Simulation summary

[r²SCAN] B2 RuTi (Pm-3m): bulk modulus K = 231 GPa
[GGA-PBEsol] NbOSe, 2D sheet: avg. NN distance rNN = 2.247 angstrom, separation of the outermost nuclei along the surface normal = 2.796 angstrom, lattice parameter along the a axis = 3.178 angstrom, average distance from the O site to its 3 nearest neighbors = 2.080 angstrom